1. Sc₂NbVSi₄ (Pm, no. 6), superlattice with 1/1 periodicity: GGA-PBE average bond length from V to its 7 closest atoms 2.625 angstrom, average bond length from Nb to its 7 closest atoms 2.651 angstrom